Computed values

DFT (r2SCAN) run on Ti5Si3 in P6_3/mcm, hexagonal, Pt on the Si site (remark: a lower electronic state may exist) finished: μ(Pt) = 0.0 μ_B, defect relaxation volume = 3.7 Å^3, nearest Pt–Ti separation = 2.63 Å, nearest Pt–Si separation = 2.94 Å
DFT (r2SCAN) run on Ti in P6_3/mmc, hexagonal, platinum on a titanium site at an I2-type (0001) stacking fault (remark: this method probably overstates the magnetism) finished: local magnetic moment on Pt in the site adjacent to the fault plane = 0.00 μ_B
DFT (r2SCAN) run on TiN in Fm-3m, Pt migration by the vacancy mechanism, on N's site, paired with a vacancy of N finished: magnetic moment of Pt in the lowest-energy state = 0.0 μ_B, ground-state relaxation volume = 15.9 Å^3, shortest Pt-Ti distance in the lowest-energy state = 2.36 Å, shortest Pt-N distance in the lowest-energy state = 3.01 Å